- β-Ga2O3 (space group #12), pair made of zinc replacing gallium and hafnium replacing gallium, charge +1, spin 1/2, on the Ga site with 4 O at a mean 1.84 Å and the Ga site with 6 O at a mean 2.00 Å, about C1 symmetry, nucleus: Ga with 4 O at 1.82 to 1.87 Å, 3.19 Å from the atom with the most spin: DFT-HSE06 (remark: the isotropic part lacks core polarization) principal ⁶⁹Ga hyperfine value (smallest in size) -27.6 MHz, principal ⁶⁹Ga hyperfine value (middle in size) -29.1 MHz, principal ⁶⁹Ga hyperfine value (largest in size) -29.6 MHz